First-principles data

GaInS2Sc4 in P-6m2, (1,1) superlattice by DFT (PBEsol) => average DOS within approximately ±0.4 eV of the Fermi level 0.544 states/eV per atom
CrMoP2 in P-6m2, 4 + 4 superlattice by HSE06 hybrid DFT => average DOS within approximately ±0.4 eV of the Fermi level 0.307 states/eV per atom
Co2Ga2Mn2TiZr in P-4m2, (1,1) superlattice by mBEEF (remark: doubtful) => average DOS within approximately ±0.4 eV of the Fermi level 0.785 states/eV per atom, spin polarization P close to the Fermi level -32.58 %, max. atomic spin moment m_s 3.378 μ_B
AlGaNb2Ta2 in P-6m2, (1,1) superlattice by WC => average DOS within approximately ±0.4 eV of the Fermi level 0.741 states/eV per atom
AlGaLa2Mg2Y2 in P4mm, (1,1) superlattice by r2SCAN meta-GGA => average DOS within approximately ±0.4 eV of the Fermi level 0.697 states/eV per atom
RuIrNi4Al2C in P4mm, 1 + 1 superlattice by TPSS => average DOS within approximately ±0.4 eV of the Fermi level 0.656 states/eV per atom
C2MoTa in P-6m2, (1,1) superlattice by MS-PBEl => average DOS within approximately ±0.4 eV of the Fermi level 0.506 states/eV per atom
Co2GeHfSi in I4mm, (3,3) superlattice by DFT (PBEsol) => average DOS within approximately ±0.4 eV of the Fermi level 0.617 states/eV per atom